Calculated properties

Calculations on the reaction O-ZnMe* + NH3 → O-Zn(NH2)* + CH4 (co-reactant's ligand exchange; following O-H* + ZnMe2 → O-ZnMe* + CH4; the grafted Zn is bonded to one O of the surface) on α-cristobalite SiO₂(101) at a hydroxyl coverage of 4.9 nm⁻² (one OH per silanol Si) (periodic cell with a 1.63 nm² cross section) with transition-state theory on HSE06-D3(BJ)//r2SCAN+rVV10 (remark: r2SCAN+rVV10 missed its lab check on barriers) yield a log10 of the rate constant (s⁻¹) for reaction from the adsorbed state at 400 °C of 4.8.

Calculations on gaseous MoHCl4 (name: tetrachlorohydridomolybdenum) with binary-encounter-Bethe (BEB) theory on G0W0 levels//ωB97X-D3(BJ) (remark: not checked against measurements) yield a total electron-impact ionization cross section Q_ion(70 eV) of 18.9 Å², a total electron-impact ionization cross section Q_ion(100 eV) of 18.2 Å², a total electron-impact ionization cross section Q_ion(200 eV) of 14.1 Å², a total electron-impact ionization cross section Q_ion(500 eV) of 8.11 Å² and a total electron-impact ionization cross section Q_ion(1000 eV) of 4.87 Å².